compound & symmetry & system & theory & remark & result \\
\hline
quartz (SiO$_2$) & P3$_2$21 & Ge-on-Si substitution adjacent to a N-on-O substitution, charge 0, spin 1/2, about C1 symmetry, nucleus: O with 1 Si at 1.62 Å and 1 Ge at 1.73 Å, 2.85 Å from the atom with the most spin & PBEsol on HSE06 geometries & - & isotropic ¹⁷O hyperfine coupling a -0.30 MHz; axial ¹⁷O hyperfine coupling b (A∥ = a + 2b) -3.52 MHz; quadrupole coupling eQVzz/h of ¹⁷O -6.18 MHz; net spin on the atom (in its Voronoi cell) 0.018 electrons \\
monoclinic HfO2 & P21/c & Cr on Hf's site, charge -1, spin 3/2, about C1 symmetry, nucleus: O with 1 Cr at 1.94 Å and 2 Hf at 2.04 to 2.05 Å, 1.94 Å from the atom with the most spin & HSE06 & - & isotropic ¹⁷O hyperfine coupling a 2.56 MHz; axial ¹⁷O hyperfine coupling b (A∥ = a + 2b) 2.07 MHz; quadrupole coupling eQVzz/h of ¹⁷O -1.98 MHz; field-gradient asymmetry η 0.84; net spin on the atom (in its Voronoi cell) 0.006 electrons; net s spin on the atom (in its PAW sphere) -0.001 electrons \\
HfZrO$_4$ & Pc & Ga-on-Hf substitution, polar orthorhombic phase, Hf and Zr in alternate (001) planes, charge -2, spin 1/2, about C1 symmetry, nucleus: O with 1 Ga at 1.96 Å, 1 Hf at 2.07 Å and 1 Zr at 2.09 Å, 1.96 Å from the atom with the most spin & HSE06 & this charge is never the stable one & isotropic ¹⁷O hyperfine coupling a -93.0 MHz; axial ¹⁷O hyperfine coupling b (A∥ = a + 2b) -9.38 MHz; net spin on the atom (in its Voronoi cell) 0.066 electrons; net s spin on the atom (in its PAW sphere) 0.010 electrons; net p spin on the atom (in its PAW sphere) 0.045 electrons \\
InGaZnO$_4$ & P2/m & Li-on-Zn substitution, Ga and Zn ordered in rows, charge 0, spin 1/2, about C1 symmetry, nucleus: O with 2 Ga at 1.86 to 2.12 Å and 2 Zn at 2.03 to 2.04 Å, 2.64 Å from the atom with the most spin & PBEsol on HSE06 geometries & - & isotropic ¹⁷O hyperfine coupling a -0.02 MHz; axial ¹⁷O hyperfine coupling b (A∥ = a + 2b) -10.8 MHz; quadrupole coupling eQVzz/h of ¹⁷O -2.52 MHz; net spin on the atom (in its Voronoi cell) 0.063 electrons \\